DFT results

DFT (PBEsol) run on Si(111) terminated with 2/3 OH and 1/3 H under −1.7% strain finished: grafting energy E_graft = -0.348 eV per site
DFT (PBEsol) run on diamond C(111):H surface (ε = −1%) finished: grafting energy E_graft = 0.000 eV per site